Calculated properties

formula  space group  case  functional  remark  result
SrGa6  P4/mmm  -  PET-MAD-S 1.6 (machine-learned potential)  -  Voigt–Reuss–Hill shear modulus 27.73 GPa; VRH Young's modulus 70.95 GPa; c11 90.17 GPa; c12 22.90 GPa; c13 30.89 GPa; c33 147.2 GPa
SrCa2F6  No. 162  +0.8% biaxial strain in the (0001) plane  HSE06  -  relative change in the (0001) interplanar spacing -1.414 %
WIr2  No. 63  on the lattice of WNi2  HSE06  -  mean density of states in a window of roughly ±0.2 eV centred on E_F 0.387 states/eV per atom
Cu2CdGeSeSTe2  No. 8  -  LDA  -  mean density of states in a window of roughly ±0.4 eV centred on E_F 0.148 states/eV per atom
CuGa3As2Te2  No. 115  +1% biaxial strain in the (110) plane  HSE06  -  calculated band gap 0.9 eV
BaYPt2  No. 38  -  PET-MAD-S 1.6 (machine-learned potential)  -  volume 26 A^3/atom
Cr3Cu2  No. 139  at 4 GPa  MACE-MPA-0 (machine-learned potential)  doubtful: it relaxed to a cell whose proportions differ from the given one's by over 8%  softest optical mode frequency at q = 0 (negative if unstable) 109.0 cm⁻¹
In5NP2As2  No. 160  at 2 GPa  HSEsol  -  volume 23 A^3/atom
TiMnCoGe  No. 216  -  HSE06  -  ΔE_f -0.1 eV atom⁻¹
TaNb4  I4/mmm  -  HSE06  -  mean density of states in a window of roughly ±0.2 eV centred on E_F 1.235 states/eV per atom
SrNiCuGa  No. 160  -  HSE03  without LO-TO splitting  ω_max(Γ) 225 cm⁻¹
Ca2SiF8  C2/m  -  r²SCAN  -  ΔE_f -3.9 eV atom⁻¹